Crystal	Symmetry	Case	Theory	Remark	Result
LaCu3Ge2	No. 194	Ga dopant on a Ge site, 1 in every 12 substituted	HSE06 hybrid DFT	-	D(E) averaged from about 0.4 eV below to about 0.4 eV above EF 0.337 states/eV per atom
Mg3Y3Zn2Al	No. 157	neutral Al-on-Mg antisite defect, calculated in a cell of 27 atoms	MS0	-	D(E) averaged from about 0.4 eV below to about 0.4 eV above EF 0.576 states/eV per atom
Y5Ir2Sb	I4/mcm	-	r2SCAN meta-GGA	-	D(E) averaged from about 0.4 eV below to about 0.4 eV above EF 0.804 states/eV per atom
Au3Ag7Zn	P3	Cu substituting for Au, 1 in 9	GGA-PBEsol	doubtful	D(E) averaged from about 0.4 eV below to about 0.4 eV above EF 0.250 states/eV per atom
MgCo6Zn6	No. 71	neutral Co vacancy (site 1 of 2), calculated in a cell of 26 atoms	HSE06 hybrid DFT	-	D(E) averaged from about 0.4 eV below to about 0.4 eV above EF 0.242 states/eV per atom; near-EF spin polarization 15.13 %; cell spin magnetic moment 19.64 Bohr magnetons; maximum local spin moment 2.062 Bohr magnetons
ordered TiTa0.5Nb0.5Co6	No. 123	-	MGGAC	-	D(E) averaged from about 0.4 eV below to about 0.4 eV above EF 0.774 states/eV per atom
TiMo3Se3Te5	P1	-	rVV10	doubtful: it relaxed to a cell whose proportions differ from the given one's by over 8%	D(E) averaged from about 0.4 eV below to about 0.4 eV above EF 0.495 states/eV per atom
CuAl5	P-6m2	neutral Al vacancy (site 2 of 3), 24-atom cell	LAK	-	D(E) averaged from about 0.4 eV below to about 0.4 eV above EF 0.366 states/eV per atom